Simulation summary

- L12 HfPt₃ (space group Pm-3m, no. 221), -2.25% biaxial strain in the (001) plane, other dimensions held: LDA N(E) within ~0.2 eV of EF 0.085 states/eV per atom, strain energy per atom 32.83 meV atom⁻¹, average in-plane stress (σxx + σyy)/2 (tensile > 0) -16.19 GPa
- YAgGa2Al (space group F222): r2SCAN a 5.844 Å, unit cell dimension b 5.848 Å, unit-cell parameter c 11.08 Å, density 6.372 g/cm3, ⟨dNN⟩ 2.629 Å, Ag–neighbour distance averaged over the 8 closest atoms 2.760 Å